First-principles data

| Crystal | Symmetry | Method | Result | expt. |
|---|---|---|---|---|
| CaBi2S2F4 | I4/mmm, no. 139 | DFT (r2SCAN) | density of states effective mass for electrons 0.59 m_e; conduction-band effective DOS at 300 K 1.1e+19 cm⁻³; energy offset of the second conduction band from the first 1.92 eV; effective mass (holes) 0.45 m_e; hole density-of-states effective mass 3.0 m_e; Nv at 300 K 1.3e+20 cm⁻³ | - |
| BaPb(BO3)2 | R-3, no. 148 | DFT (r2SCAN) | density of states effective mass for electrons 1.1 m_e; conduction-band effective DOS at 300 K 2.8e+19 cm⁻³; energy offset of the second conduction band from the first 3.73 eV; effective mass (holes) 4.2 m_e; hole density-of-states effective mass 8.7 m_e; Nv at 300 K 6.4e+20 cm⁻³ | - |
| KRhGeO4 | Imma, no. 74 | DFT (r2SCAN) | density of states effective mass for electrons 3.3 m_e; conduction-band effective DOS at 300 K 1.5e+20 cm⁻³; energy offset of the second conduction band from the first 0.46 eV; effective mass (holes) 4.9 m_e; hole density-of-states effective mass 19 m_e; Nv at 300 K 2e+21 cm⁻³ | - |
| zinc-blende ZnS | F-43m, no. 216 | DFT (r2SCAN) | density of states effective mass for electrons 0.20 m_e; conduction-band effective DOS at 300 K 2.2e+18 cm⁻³; energy offset of the second conduction band from the first 4.00 eV; effective mass (holes) 0.76 m_e; hole density-of-states effective mass 2.2 m_e; Nv at 300 K 8.3e+19 cm⁻³ | hole mass 0.59 m_e (zincblende, 300 K) |
| bismuth nickel neptunium oxide (BiNiNpO6) | P-31c, no. 163 | r²SCAN+U | density of states effective mass for electrons 38 m_e; conduction-band effective DOS at 300 K 5.8e+21 cm⁻³; energy difference from the first conduction band to the next with the same spin 0.00 eV; effective mass (holes) 1.7 m_e; hole density-of-states effective mass 2.1 m_e; Nv at 300 K 7.5e+19 cm⁻³ | - |
| La2Cd2SbPO2 | P4mm, no. 99 | DFT (r2SCAN) | density of states effective mass for electrons 0.57 m_e; conduction-band effective DOS at 300 K 1.1e+19 cm⁻³; energy offset of the second conduction band from the first 0.00 eV; effective mass (holes) 0.38 m_e; hole density-of-states effective mass 1.8 m_e; Nv at 300 K 6e+19 cm⁻³ | - |
| silver gold sulfide (AgAuS4) | P2/c, no. 13 | DFT (r2SCAN) | density of states effective mass for electrons 0.49 m_e; conduction-band effective DOS at 300 K 8.7e+18 cm⁻³; energy offset of the second conduction band from the first 0.07 eV; effective mass (holes) 0.62 m_e; hole density-of-states effective mass 1.1 m_e; Nv at 300 K 2.8e+19 cm⁻³ | - |
| SrPbSn2Se4 | P2/m | r²SCAN+rVV10 | density of states effective mass for electrons 0.24 m_e; conduction-band effective DOS at 300 K 2.9e+18 cm⁻³; energy offset of the second conduction band from the first 0.21 eV; effective mass (holes) 0.10 m_e; hole density-of-states effective mass 0.14 m_e; Nv at 300 K 1.3e+18 cm⁻³ | - |
| C11H18O3 | P21, no. 4 | r²SCAN+rVV10 | density of states effective mass for electrons 3.4 m_e; conduction-band effective DOS at 300 K 1.6e+20 cm⁻³; energy offset of the second conduction band from the first 0.28 eV; effective mass (holes) 7.0 m_e; hole density-of-states effective mass 5.8 m_e; Nv at 300 K 3.5e+20 cm⁻³ | - |
| Cs3VF6 | R-3m | r²SCAN+U | density of states effective mass for electrons 21 m_e; conduction-band effective DOS at 300 K 2.5e+21 cm⁻³; energy difference from the first conduction band to the next with the same spin 1.62 eV; separation between Ec↑ and Ec↓ 1.22 eV; hole density-of-states effective mass 25 m_e; Nv at 300 K 3.1e+21 cm⁻³ | - |
| Tb2Hf2O5S2 | I4/mmm | DFT (r2SCAN) | density of states effective mass for electrons 0.98 m_e; conduction-band effective DOS at 300 K 2.4e+19 cm⁻³; energy offset of the second conduction band from the first 0.18 eV; effective mass (holes) 0.77 m_e; hole density-of-states effective mass 2.5 m_e; Nv at 300 K 9.9e+19 cm⁻³ | - |
| sodium neptunium plutonium sulfide (Na4Np3PuS8) | R-3m, no. 166 | DFT (r2SCAN) | density of states effective mass for electrons 7.6 m_e; conduction-band effective DOS at 300 K 5.2e+20 cm⁻³; energy difference from the first conduction band to the next with the same spin 0.01 eV; separation between Ec↑ and Ec↓ 0.80 eV; effective mass (holes) 1.5 m_e; hole density-of-states effective mass 2.0 m_e | - |
| calcium yttrium gold telluride (CaYAuTe3) | Pnma, no. 62 | r²SCAN+rVV10 | density of states effective mass for electrons 0.95 m_e; conduction-band effective DOS at 300 K 2.3e+19 cm⁻³; energy offset of the second conduction band from the first 0.00 eV; effective mass (holes) 0.49 m_e; hole density-of-states effective mass 0.81 m_e; Nv at 300 K 1.8e+19 cm⁻³ | - |
| C7H11NNiO8 | P-1, no. 2 | r²SCAN+U+rVV10 | density of states effective mass for electrons 3.3 m_e; conduction-band effective DOS at 300 K 1.5e+20 cm⁻³; energy difference from the first conduction band to the next with the same spin 0.01 eV; separation between Ec↑ and Ec↓ 0.03 eV; effective mass (holes) 35 m_e; hole density-of-states effective mass 8.8 m_e | - |
| francium mercury fluoride (FrHg3F7) | C2/m, no. 12 | DFT (r2SCAN) | density of states effective mass for electrons 0.42 m_e; conduction-band effective DOS at 300 K 6.9e+18 cm⁻³; energy offset of the second conduction band from the first 3.31 eV; effective mass (holes) 3.0 m_e; hole density-of-states effective mass 7.4 m_e; Nv at 300 K 5e+20 cm⁻³ | - |
| K2(NO2)(NO3) | P1 | DFT (r2SCAN) | density of states effective mass for electrons 11 m_e; conduction-band effective DOS at 300 K 9.1e+20 cm⁻³; energy offset of the second conduction band from the first 0.31 eV; effective mass (holes) 10 m_e; hole density-of-states effective mass 22 m_e; Nv at 300 K 2.5e+21 cm⁻³ | - |
| thallium lead selenide (Tl4PbSe3) | P4/ncc, no. 130 | r²SCAN+rVV10 | density of states effective mass for electrons 0.20 m_e; conduction-band effective DOS at 300 K 2.3e+18 cm⁻³; energy offset of the second conduction band from the first 0.45 eV; effective mass (holes) 0.26 m_e; hole density-of-states effective mass 0.28 m_e; Nv at 300 K 3.8e+18 cm⁻³ | - |
| Er2Mo3O10(SeO3)2·H2O | P21/m, no. 11 | DFT (r2SCAN) | density of states effective mass for electrons 6.6 m_e; conduction-band effective DOS at 300 K 4.2e+20 cm⁻³; energy offset of the second conduction band from the first 0.00 eV; effective mass (holes) 4.7 m_e; hole density-of-states effective mass 4.1 m_e; Nv at 300 K 2.1e+20 cm⁻³ | - |
| yttrium bismuth oxide (YBiO4) | P2/c, no. 13 | DFT (r2SCAN) | density of states effective mass for electrons 0.42 m_e; conduction-band effective DOS at 300 K 6.8e+18 cm⁻³; energy offset of the second conduction band from the first 1.58 eV; effective mass (holes) 3.2 m_e; hole density-of-states effective mass 3.6 m_e; Nv at 300 K 1.7e+20 cm⁻³ | - |
| sodium thallium fluoride (NaTl3F6) | Fm-3m, no. 225 | DFT (r2SCAN) | density of states effective mass for electrons 2.5 m_e; conduction-band effective DOS at 300 K 1e+20 cm⁻³; energy offset of the second conduction band from the first 1.59 eV; effective mass (holes) 2.2 m_e; hole density-of-states effective mass 16 m_e; Nv at 300 K 1.6e+21 cm⁻³ | - |
| C4H20N4O6P2Zn | P21/c, no. 14 | r²SCAN+rVV10 | density of states effective mass for electrons 1.3 m_e; conduction-band effective DOS at 300 K 3.7e+19 cm⁻³; energy offset of the second conduction band from the first 0.15 eV; effective mass (holes) 3.0 m_e; hole density-of-states effective mass 5.2 m_e; Nv at 300 K 3e+20 cm⁻³ | - |
| sodium silver lead bromide (NaAgPbBr4) | Imma, no. 74 | r²SCAN+rVV10 | density of states effective mass for electrons 0.87 m_e; conduction-band effective DOS at 300 K 2e+19 cm⁻³; energy offset of the second conduction band from the first 0.13 eV; effective mass (holes) 2.8 m_e; hole density-of-states effective mass 4.7 m_e; Nv at 300 K 2.6e+20 cm⁻³ | - |
| silver copper mercury chloride (Ag2CuHgCl6) | P1, no. 1 | r²SCAN+rVV10 | density of states effective mass for electrons 5.9 m_e; conduction-band effective DOS at 300 K 3.6e+20 cm⁻³; energy difference from the first conduction band to the next with the same spin 1.65 eV; effective mass (holes) 5.9 m_e; hole density-of-states effective mass 6.1 m_e; Nv at 300 K 3.8e+20 cm⁻³ | - |
| OsSbTe | P21/c, no. 14 | DFT (r2SCAN) | density of states effective mass for electrons 1.4 m_e; conduction-band effective DOS at 300 K 4.1e+19 cm⁻³; energy offset of the second conduction band from the first 0.58 eV; effective mass (holes) 1.3 m_e; hole density-of-states effective mass 2.4 m_e; Nv at 300 K 9.4e+19 cm⁻³ | - |